DFT results

the aqueous cleavage of the Si-N bond of Si(OH)2-NH in the ring Si(OH)2NH(SiH2NH)3 (a cluster model of silicon nitride) by HF with H3O⁺ (3 additional explicit water molecules, 1 M preassociated etchant, associative pathway) was studied in ωB97M-V/SMD//B3LYP-D4 (remark: this method missed its lab check; ωB97M-V's Si-N barriers are far below those from measured etch rates), where its in vacuo electronic energy contribution to the free energy of activation at 25 °C equals -117.0 kJ/mol, its contribution of implicit solvation to the free energy of activation at 25 °C equals 63.4 kJ/mol, its ZPE contribution to ΔG‡ at 25 °C equals 20.7 kJ/mol, its thermal enthalpy contribution to the Gibbs free energy of activation at 25 °C equals -3.5 kJ/mol and its −TΔS contribution to ΔG‡ at 25 °C equals 63.9 kJ/mol.
aqueous-phase Ge–F scission of Ge(OH)₃-F by H₃PO₄ (with 3 extra explicit water molecules and 1 M etchant, via an associative route) was studied in ωB97M-V/SMD//B3LYP-D4 (remark: this method missed its lab check), where its in vacuo electronic energy contribution to the free energy of activation at 25 °C equals -141.5 kJ/mol, its contribution of implicit solvation to the free energy of activation at 25 °C equals 114.6 kJ/mol, its ZPE contribution to ΔG‡ at 25 °C equals 6.2 kJ/mol, its thermal enthalpy contribution to the Gibbs free energy of activation at 25 °C equals -6.3 kJ/mol and its −TΔS contribution to ΔG‡ at 25 °C equals 67.7 kJ/mol.
Within ωB97M-V/SMD//B3LYP-D4, the aqueous cleavage of the In-O bond of In(OH)2(H2O)-OSi(OH)3 (a cluster model of a silicate of In) by water (hydrolysis in pure H₂O, 3 explicit waters in addition to the reactants) (remark: this method missed its lab check; the metal has fewer neighbors than in many solids, so may react far more easily than its film; the metal may hold too few waters; ωB97M-V's barriers on metals are below measured ones; forms with a further bridge, which can be much lower, were left out) is found to have an in vacuo electronic energy contribution to the free energy of activation at 25 °C of 38.6 kJ/mol, a contribution of implicit solvation to the free energy of activation at 25 °C of -9.0 kJ/mol, a ZPE contribution to ΔG‡ at 25 °C of -2.8 kJ/mol, a thermal enthalpy contribution to the Gibbs free energy of activation at 25 °C of -1.9 kJ/mol and a −TΔS contribution to ΔG‡ at 25 °C of 3.8 kJ/mol.
Si-N acid hydrolysis in SiH(NH₂)₂-NHSiH₃ (cluster model of H-rich nitride or polysilazane, etchant: H₃O⁺, solvent: water) (with 3 extra explicit water molecules and 1 M etchant, via an associative route) was studied in ωB97M-V/SMD//B3LYP-D4 (remark: this method missed its lab check; probably overstates the barrier, as another protonated group would leave first; another path, with a much lower barrier, may be taken instead; ωB97M-V's Si-N barriers are far below those from measured etch rates), where its in vacuo electronic energy contribution to the free energy of activation at 25 °C equals 60.8 kJ/mol, its contribution of implicit solvation to the free energy of activation at 25 °C equals 0.3 kJ/mol, its ZPE contribution to ΔG‡ at 25 °C equals -9.6 kJ/mol, its thermal enthalpy contribution to the Gibbs free energy of activation at 25 °C equals -6.7 kJ/mol and its −TΔS contribution to ΔG‡ at 25 °C equals 14.2 kJ/mol.
aqueous acid attack by H₃O⁺ on cluster-modeled InP (In(OH)₂(H₂O)-PH₂) with hydrolytic In-P bond rupture (3 extra explicit H2O, [etchant] = 1 M, hydrolysis pathway) was studied in ωB97M-V/SMD//B3LYP-D4 (remark: this method missed its lab check; the metal has fewer neighbors than in many solids, so may react far more easily than its film; the metal may hold too few waters; ωB97M-V's barriers on metals are below measured ones), where its in vacuo electronic energy contribution to the free energy of activation at 25 °C equals 175.4 kJ/mol, its contribution of implicit solvation to the free energy of activation at 25 °C equals -55.0 kJ/mol, its ZPE contribution to ΔG‡ at 25 °C equals -18.2 kJ/mol, its thermal enthalpy contribution to the Gibbs free energy of activation at 25 °C equals -1.2 kJ/mol and its −TΔS contribution to ΔG‡ at 25 °C equals 0.8 kJ/mol.
Within ωB97M-V/SMD//B3LYP-D4, Si–Si oxidation by ClO⁻(aq) in silicon modeled as the SiH(SiH₃)₂-SiH₃ cluster (one-step oxidation, [etchant] = 1 M, 3 extra explicit H2O) (remark: this method missed its lab check) is found to have an in vacuo electronic energy contribution to the free energy of activation at 25 °C of -56.0 kJ/mol, a contribution of implicit solvation to the free energy of activation at 25 °C of 50.1 kJ/mol, a ZPE contribution to ΔG‡ at 25 °C of 6.6 kJ/mol, a thermal enthalpy contribution to the Gibbs free energy of activation at 25 °C of 0.7 kJ/mol and a −TΔS contribution to ΔG‡ at 25 °C of 54.2 kJ/mol.
Within ωB97M-V/SMD//B3LYP-D4, the aqueous cleavage of the Si-Si bond of SiH(OSiH3)2-SiH3 (a cluster model of silicon's native oxide) by HF (3 further explicit waters, etchant at 1 mol/L, associative path) (remark: this method missed its lab check) is found to have an in vacuo electronic energy contribution to the free energy of activation at 25 °C of 96.7 kJ/mol, a contribution of implicit solvation to the free energy of activation at 25 °C of -71.3 kJ/mol, a ZPE contribution to ΔG‡ at 25 °C of 6.2 kJ/mol, a thermal enthalpy contribution to the Gibbs free energy of activation at 25 °C of -2.0 kJ/mol and a −TΔS contribution to ΔG‡ at 25 °C of 59.5 kJ/mol.
the wet-chemical oxidation of the Ge-Ge bond in a GeH₂(GeH₃)-GeH₃ cluster representing germanium by aqueous ClO⁻ (one-step oxidation, [etchant] = 1 M, 3 extra explicit H2O) was studied in ωB97M-V/SMD//B3LYP-D4 (remark: this method missed its lab check; ωB97M-V's barriers for Ge and SiGe are far above those from measured etch rates), where its in vacuo electronic energy contribution to the free energy of activation at 25 °C equals 4.5 kJ/mol, its contribution of implicit solvation to the free energy of activation at 25 °C equals 60.3 kJ/mol, its ZPE contribution to ΔG‡ at 25 °C equals 7.6 kJ/mol, its thermal enthalpy contribution to the Gibbs free energy of activation at 25 °C equals -0.8 kJ/mol and its −TΔS contribution to ΔG‡ at 25 °C equals 57.5 kJ/mol.
the aqueous cleavage of the Sb-O bond of Sb(OH)2-OSb(OH)2 (a cluster model of the native oxide of a III-V compound of Sb) by H2O2 (keeping its O-O bond) (with 3 extra explicit water molecules and 1 M etchant, via an associative route) was studied in ωB97M-V/SMD//B3LYP-D4 (remark: this method missed its lab check), where its in vacuo electronic energy contribution to the free energy of activation at 25 °C equals -77.5 kJ/mol, its contribution of implicit solvation to the free energy of activation at 25 °C equals 91.3 kJ/mol, its ZPE contribution to ΔG‡ at 25 °C equals 0.3 kJ/mol, its thermal enthalpy contribution to the Gibbs free energy of activation at 25 °C equals -5.5 kJ/mol and its −TΔS contribution to ΔG‡ at 25 °C equals 67.1 kJ/mol.
Within ωB97M-V/SMD//B3LYP-D4, the reaction of the silicon oxynitride model cluster Si(NH₂)(OH)₂-OSiH₃ with aqueous OH⁻ to break the Si–O bond (with 3 extra explicit water molecules and 1 M etchant, via an associative route) (remark: this method missed its lab check) is found to have an in vacuo electronic energy contribution to the free energy of activation at 25 °C of 41.9 kJ/mol, a contribution of implicit solvation to the free energy of activation at 25 °C of 12.1 kJ/mol, a ZPE contribution to ΔG‡ at 25 °C of -8.4 kJ/mol, a thermal enthalpy contribution to the Gibbs free energy of activation at 25 °C of 0.6 kJ/mol and a −TΔS contribution to ΔG‡ at 25 °C of -2.5 kJ/mol.
the ethylenediamine-assisted Si–Ge hydrolysis step in the aqueous etching of SiGe (modeled by the Si(GeH₃)(OH)₂-GeH₃ cluster) (with 3 extra explicit water molecules and 1 M etchant, via an associative route) was studied in ωB97M-V/SMD//B3LYP-D4 (remark: this method missed its lab check; ωB97M-V's barriers for Ge and SiGe are far above those from measured etch rates), where its in vacuo electronic energy contribution to the free energy of activation at 25 °C equals -40.1 kJ/mol, its contribution of implicit solvation to the free energy of activation at 25 °C equals 17.4 kJ/mol, its ZPE contribution to ΔG‡ at 25 °C equals 3.6 kJ/mol, its thermal enthalpy contribution to the Gibbs free energy of activation at 25 °C equals -3.1 kJ/mol and its −TΔS contribution to ΔG‡ at 25 °C equals 61.8 kJ/mol.
the Si–O bond-breaking reaction of SiH(SiH₃)₂-OH (a cluster representing silicon) with HF in water (with 3 extra explicit water molecules and 1 M etchant, via an associative route) was studied in ωB97M-V/SMD//B3LYP-D4 (remark: this method missed its lab check), where its in vacuo electronic energy contribution to the free energy of activation at 25 °C equals 44.5 kJ/mol, its contribution of implicit solvation to the free energy of activation at 25 °C equals -44.3 kJ/mol, its ZPE contribution to ΔG‡ at 25 °C equals 8.4 kJ/mol, its thermal enthalpy contribution to the Gibbs free energy of activation at 25 °C equals -1.0 kJ/mol and its −TΔS contribution to ΔG‡ at 25 °C equals 51.7 kJ/mol.